According to HSE06, C on Si's site next to Ga on Si's site in α-quartz SiO2 in P3221 (in its lowest form at each charge) (remark: not checked against measurements) has a relaxation volume of the defect with charge 0 of -0.6 Å^3.

According to r²SCAN, a Zn atom (bonded to 5 O; 2.50 Å from the defect) at interstitial H (charge +1; as a hydroxyl; nearest metals Zn at 2.2 Å, Zn at 2.3 Å, Zn at 2.5 Å, Zn at 2.7 Å and Zn at 2.7 Å) in a-InZnO (In:Zn = 1:3) (remark: such values missed their lab check; a learned potential made the glass) has a ⁶⁷Zn quadrupole coupling constant (C_Q) of 21.4 MHz and a quadrupolar asymmetry parameter ηQ of 0.27.

At the r2SCAN+rVV10//rev-vdW-DF2 level, CHC on N-precovered Ir(111) (5.8 N/nm²) (1.03 nm² cell) (remark: the same calculation in rev-vdW-DF2 missed its lab check on clean surfaces; the layer rearranges into a higher form than its reference, and a lower one may exist) shows a formation energy (reference species: CH₄(g), H₂(g)) of 3.71 eV and an adsorption energy relative to that on the clean surface (positive = destabilized) of 1.10 eV.

According to r2SCAN+rVV10//rev-vdW-DF2, SiCl₂I adsorbed on the NiSi (010) facet terminated by nickel and silicon (b axis shortest, c axis longest) (remark: the same calculation in rev-vdW-DF2 missed its lab check) has a reaction energy of formation from gaseous HCl, SiH₄, HI and H₂ of -3.86 eV.